{"formula": "amorphous HfO2 with 6.7 F per nm²", "case": "surface Hf atom (bonded to 4 O and 2 F, and to O of the adsorbate; 3.3 Å below the adsorbate-free surface's top heavy atom) beside intact adsorbed hexafluoroacetylacetone (enol), coverage 0.84 per nm²", "xc": "PBEsol ΔSCF on r²SCAN+rVV10 geometries", "remark": "its lab check passed, but had no case like this; one small patch, and a learned potential made the glass; the surface is metastable, as it has a lower form; its calibration, in a metal, may not carry over; a bond of the surface opens; less sure for a transition metal in a compound", "Hf 4f7/2 BE (vs. E_vac of the adsorbate-free surface, one-point calibration to experiment) [eV]": 22.40}